First-principles data

Q: What does r2SCAN meta-GGA give for Al1 As1 In3 N3 (Cm) (remark: doubtful: the result may have an error that comes from the set-up or the analysis)?
A: The mean distance from the In site to its first shell of neighbours is 2.259 Å.

Q: What does r2SCAN meta-GGA give for LaInSe2 (P21/m)?
A: The mean distance from the In site to its first shell of neighbours is 2.661 Å.

Task: estimate the r2SCAN meta-GGA result for In2 La2 Se3 Te1 (Pm).
Answer: mean distance from the In site to its first shell of neighbours 2.809 Å